Simulation summary

| formula | symmetry | theory | calculated least direct gap with spin-orbit coupling [eV] |
|---|---|---|---|
| RbTlGeSe₂S | C2/m, monoclinic | r²SCAN+rVV10 | 2.03 |
| H$_3$STl | Pmc2$_1$ | r²SCAN+rVV10 | 2.34 |